Calculated properties

[HSE06 on r2SCAN geometries] amorphous InGaZnO4, Zn atom (bonded to 4 O at 1.91 to 2.06 Å), defect-free, quenched sample 1 (remark: such values missed their lab check; a learned potential made the glass): C_Q (e²qQ/h) of ⁶⁷Zn = 23.5 MHz